DFT results

Task: estimate the PET-OMat-S (machine-learned potential) result for Hf3Rh [Fm-3m] (on the lattice of Nb3Rh).
Answer: lowest optical phonon at the zone centre (negative if imaginary) 138.3 cm⁻¹